Computed values

Calculations on W substituting for Sc at the Σ5 (310)[001] symmetric tilt grain boundary in L12 Al₃Sc (solute coverage of 0.95 nm⁻²) with r2SCAN yield a nearest-neighbour W–Al spacing (minimum) of 2.72 Å and a Δδn (normal expansion, relative to clean GB) of -0.04 Å.